First-principles data

Within r²SCAN, V$_{6}$W$_{5}$Al (Immm) is found to have a Bader partial charge averaged over V sites of 0.70 e, a Bader partial charge averaged over W sites of -0.92 e and a Bader partial charge averaged over Al sites of 0.41 e.

Pr2CuO4 (Cmce) was studied in r²SCAN+U, where its Bader partial charge averaged over Pr sites equals 2.17 e, its Bader partial charge averaged over Cu sites equals 1.15 e and its Bader partial charge averaged over O sites equals -1.37 e.